Q: What does optB88-vdW//rev-vdW-DF2 give for the reaction Al(CH3CH(CH2)CH3)* → Al* + CH3CH(CH2)CH3* on Al/Co-terminated CoAl(110) (remark: this method puts whole depositions too far uphill)?
A: The reaction energy at infinite separation of the adsorbed species is 0.68 eV.

Q: What does r2SCAN meta-GGA give for an O atom (bonded to 2 In and 1 Ga; to 3 In and 1 Ga without the defect; 3.64 Å from the defect) at interstitial H (charge -1; as a hydroxyl; nearest metals Ga at 2.5 Å, In at 2.7 Å, Ga at 3.2 Å, In at 3.2 Å and Ga at 3.5 Å) in amorphous InGaZnO_x (In/Ga/Zn molar ratio 2/2/1) (remark: such values missed their lab check; a learned potential made the glass; it may ionize in a larger cell; metals trap two of the electrons, and in HSE06 such forms are almost never as stable as charge +1; includes a lasting rearrangement of the glass)?
A: The ¹⁷O quadrupolar coupling constant C_Q is 4.77 MHz and the asymmetry parameter η of the electric field gradient tensor is 0.89.